DFT results

| Compound | Theory | Remark | E_segr vs the same defect in bulk MoSi2 (<0 = bound) [eV] |
|---|---|---|---|
| diffusion of the pair of substitutional P and a vacancy on Si sites along the (211) twin boundary in C11b MoSi2 | PBEsol | not checked against measurements | -0.86 |